DFT results

With r²SCAN, we obtain for HfZrCS (P-6m2) a lattice parameter a of 3.402 angstrom and a cell length c of 12.12 angstrom.

Calculations on a (112̄0)-oriented surface of Co₂NiCu₃ (P3m1, #156) (7.4 Å thick) with r²SCAN yield a net magnetization of 0.7 μ_B/atom.

Calculations on substitutional As on the Se site (As_Se) (next to 1 Nb and 2 Ti) in a sheet of Nb₂TiSe₆ (1 of 18 replaced) with LDA yield a D(E) averaged from about 0.4 eV below to about 0.4 eV above E_F of 0.495 states/eV per atom.

Calculations on LaSc₂Al₃ (P4/mmm, #123) with PBEsol yield a formation energy of -0.4 eV per atom.

Calculations on a (001)-oriented surface of Zr₂In (C2/m, #12) (20.7 Å thick) with r2SCAN+rVV10 yield a D(E) averaged from about 0.2 eV below to about 0.2 eV above E_F of 0.835 states/eV per atom.

Calculations on a neutral Al self-interstitial (Alᵢ) in Al₆PAs₅ (P4̄m2, #115) (vs. pure elements, 48 atoms/cell) with revTPSS (remark: doubtful: it includes the strain energy of another functional's geometry) yield a defect formation energy of 3.6 eV.

Calculations on FeSi2 (P4/mmm) with LDA yield a D(E) averaged from about 0.4 eV below to about 0.4 eV above E_F of 0.415 states/eV per atom.

With SevenNet-l3i5 (machine-learned potential), we obtain for a neutral Ti monovacancy (V_Ti) (3-fold site) in Ti₄ZnN₂ (Cmcm, #63) (vs. pure elements, 42 atoms/cell) a defect formation energy of 2.5 eV.